{"formula": "SiO2(101) (α-cristobalite, 4.9 single silanols/nm²)", "case": "reaction In-O-H* + Zr(NMe2)4 → In-O-Zr(NMe2)3* + HNMe2 (next cycle's ligand exchange; following O-H* + InMe3 → O-InMe2* + CH4 and then O-InMe2* + H2O → O-InMe(OH)* + CH4 and then O-InMe(OH)* + H2O → O-In(OH)2* + CH4; the grafted In is bonded to one O and one OH of the surface), 1.63 nm² cell", "xc": "r2SCAN+rVV10", "remark": "this method missed its lab check on barriers; a barrierless path may exist; a lower path may exist; the starting surface has a lower form", "activation energy E_a measured from the adsorbed state [eV]": 0.45, "TS energy relative to isolated reactants [eV]": -1.90, "transition-state energy relative to the adsorbed products [eV]": 1.07, "overall energy barrier including desorption (largest rise from any state to a subsequent one) [eV]": 1.46}
{"formula": "β-Si3N4(0001) surface with 6.0 NH2 and 6.0 NH groups per nm²", "case": "etch step (*N)2(*NH)SiF + HF(g) → (*N)2SiF2···*NH2 (HF adding across the Si-N back bond (to *NH)), 1.50 nm² cell", "xc": "RPBE//r2SCAN+rVV10", "remark": "r2SCAN+rVV10 missed its lab check on barriers", "E_a from the adsorbed state [eV]": 1.59, "transition state energy with respect to the separated reactants [eV]": 1.20, "E_b,rev [eV]": 0.43}
{"formula": "otherwise H-covered Si(110)", "case": "reaction C2H2(g) → C2H2* (addition to dangling bonds; one C atom bonds to each site) at two top atoms that face each other across a trough (bare Si and bare Si), 1.25 nm² cell", "xc": "rev-vdW-DF2//r2SCAN+rVV10", "remark": "r2SCAN+rVV10 missed its lab check on barriers; its electronic state is in doubt", "E_a from the adsorbed state [eV]": 0.05, "effective energy barrier (largest climb from any state to any later state on the path) [eV]": 0.05}
{"formula": "clean adatom-covered Ge(111)-(2×2) surface", "case": "reaction AlCl3(g) → AlCl2* + Cl* (dissociative adsorption; AlCl2 goes to the Ge rest atom and Cl to the Ge adatom) at an adatom and the nearest rest atom (bare Ge and bare Ge), 1.66 nm² cell", "xc": "r2SCAN+rVV10", "remark": "this method missed its lab check on barriers; the saddle may be that of another motion", "E_a from the adsorbed state [eV]": 0.87, "E_TS relative to separated reactants [eV]": -0.76, "energy barrier of the reverse step [eV]": 0.00}